Computed values

| Compound | Space group | Theory | Volume [Å³ per atom] |
|---|---|---|---|
| NbPt4 | I4/m, #87 | PBEsol | 15.3 |